DFT results

Formula; Space group; Case; Functional; Result
CoIr2; P-3m1; (0001) surface, 12.7 Å film; RPBE; work function 5.24 eV
hexagonal-diamond germanium; P63/mmc; (10-10) surface plane, 10.4 Å thick hydrogen-passivated film; GGA-PBEsol; surface energy relative to the bulk and H2 molecules 0.332 J/m²